{"formula": "Ca₆S₅Se", "sg": "C2/m", "case": "at 6 GPa", "xc": "HISS", "computed smallest direct gap [eV]": 4.296}
{"formula": "Sc2As2STe5", "sg": "R3m", "xc": "HSE06", "computed smallest direct gap [eV]": 1.271}